HSE06 on r²SCAN geometries gives a Zn atom (bonded to 4 O; 3.45 Å from the defect) at an O vacancy holding two H (charge +2; as one H on metal and a hydroxyl; the missing O was bonded to 1 Ga and 3 Zn; nearest metals Zn at 1.9 Å, Zn at 2.0 Å, Zn at 2.3 Å, Ga at 3.1 Å and Zn at 3.4 Å) in amorphous In-Ga-Zn oxide (In:Ga:Zn = 2:1:3) (remark: such values missed their lab check; a learned potential made the glass) a QCC C_Q for Zn-67 of 18.7 MHz.

r²SCAN predicts that a Zn atom (bonded to 4 O; 2.86 Å from the defect) at an O vacancy (charge +2; the missing O was bonded to 3 In; nearest metals In at 2.3 Å, In at 2.7 Å, In at 2.8 Å, Zn at 2.9 Å and Zn at 3.0 Å) in amorphous oxide of In and Zn in the atomic ratio 2:1 (remark: such values missed their lab check; a learned potential made the glass; includes a lasting rearrangement of the glass) has a QCC C_Q for Zn-67 of -20.1 MHz and an asymmetry parameter of the nuclear quadrupole interaction of 0.70.

r²SCAN gives a Zn atom (bonded to 4 O; 3.08 Å from the defect) at interstitial H (charge -1; as H on metal; nearest metals Zn at 1.6 Å, In at 2.0 Å, Zn at 2.4 Å, Zn at 2.7 Å and Zn at 3.1 Å) in amorphous oxide of In and Zn in the atomic ratio 1:1 (remark: such values missed their lab check; a learned potential made the glass; usually not the lowest form at this charge; includes a lasting rearrangement of the glass) a QCC C_Q for Zn-67 of 31.9 MHz and an asymmetry parameter of the nuclear quadrupole interaction of 0.64.

HSE06 on r²SCAN geometries gives a Zn atom (bonded to 4 O at 1.94 to 2.01 Å) in amorphous InGaZnO_x (In/Ga/Zn molar ratio 5/1/6) (defect-free, melt-quenched sample 7) (remark: such values missed their lab check; a learned potential made the glass) a QCC C_Q for Zn-67 of -12.0 MHz.

r²SCAN predicts that a Zn atom (bonded to 4 O; 2.51 Å from the defect) at interstitial H (charge +1; as a hydroxyl; nearest metals Ga at 2.5 Å, Zn at 2.5 Å, Zn at 2.6 Å, In at 2.8 Å and Ga at 3.0 Å) in amorphous In-Ga-Zn oxide (In:Ga:Zn = 1:2:1) (remark: such values missed their lab check; a learned potential made the glass) has a QCC C_Q for Zn-67 of 21.4 MHz and an asymmetry parameter of the nuclear quadrupole interaction of 0.57.

HSE06 on r²SCAN geometries predicts that a Zn atom (bonded to 3 O; 3.05 Å from the defect) at an O vacancy (charge 0; the missing O was bonded to 1 In and 3 Zn; nearest metals Zn at 1.7 Å, Zn at 1.9 Å, Zn at 2.0 Å, In at 2.6 Å and Zn at 3.1 Å) in amorphous oxide of In and Zn in the atomic ratio 1:5 (remark: such values missed their lab check; a learned potential made the glass; it may ionize in a larger cell) has a QCC C_Q for Zn-67 of 50.8 MHz.

LAK on r²SCAN geometries predicts that a Zn atom (with a share of the trapped electrons; neighbours O at 2.03, 2.06 and 2.44 Å; nearest metal Ga at 2.43 Å; 1.74 Å from the defect) at an O vacancy (charge 0; the missing O was bonded to 2 Ga and 1 Zn; nearest metals Ga at 1.7 Å, Zn at 1.7 Å, Ga at 2.4 Å, Ga at 3.2 Å and Ga at 3.5 Å) in amorphous oxide of Ga and Zn in the atomic ratio 2:1 (remark: such values missed their lab check; a learned potential made the glass; the sign means little, as η is near 1) has a QCC C_Q for Zn-67 of 21.3 MHz and an asymmetry parameter of the nuclear quadrupole interaction of 0.97.

LAK on r²SCAN geometries gives a Zn atom (bonded to 4 O; 3.63 Å from the defect) at interstitial H (charge -1; as H on metal; nearest metals Zn at 1.7 Å, Zn at 1.8 Å, Zn at 1.9 Å, Zn at 2.6 Å and Zn at 3.3 Å) in amorphous oxide of Ga and Zn in the atomic ratio 1:2 (remark: such values missed their lab check; a learned potential made the glass; usually not the lowest form at this charge; the sign means little, as η is near 1) a QCC C_Q for Zn-67 of -19.9 MHz.